Calculated properties

Crystal	Symmetry	Theory	Remark	DD-RSH-CAM ionization potential of the most stable surface [eV]	Electron affinity (EA) from the DD-RSH-CAM hybrid functional [eV]
SbSi$_6$N$_7$(10$\bar{1}$0) surface	P31c	DD-RSH-CAM, as a correction to r²SCAN	-	6.01	2.04
Mg$_{10}$P$_4$N$_{13}$F(010) surface	Cm	DD-RSH-CAM, as a correction to r²SCAN+rVV10	from the mean of two faces 1.4 eV apart	5.33	0.41
SrB$_2$S$_4$(0001) surface	R$\bar{3}$	DD-RSH-CAM, with the vacuum from r²SCAN	-	8.26	3.36
Cs$_2$Li$_4$Se$_2$S(001) surface	I4/mmm	DD-RSH-CAM, as a correction to r²SCAN	-	2.72	-1.66
calcium nitride fluoride(001) surface	Pmmn	DD-RSH-CAM, as a correction to r²SCAN	-	2.62	-1.27
Rb$_{12}$SiTe$_3$F$_{10}$(110) surface	Im$\bar{3}$m	DD-RSH-CAM, as a correction to r²SCAN	-	3.44	-1.20
K$_{12}$SiTe$_3$F$_{10}$(110) surface	Im$\bar{3}$m	DD-RSH-CAM, as a correction to r²SCAN	-	3.66	-1.26
Cs$_2$Pb$_2$O$_3$(100) surface	Pnma	DD-RSH-CAM, as a correction to r²SCAN	-	4.67	0.06